Ta2KCsO6 (space group Fm-3m)
functional: SevenNet-0 (machine-learned potential)
remark: doubtful: the cell and its end members may not have kept one structure
ΔE_mix vs. Pm-3m KTaO3 and Pm-3m CsTaO3: 9.527 meV per atom